DFT results

[PBE+U] LiSr3VO6 (space group R-3c): net moment = 0.0 μB per atom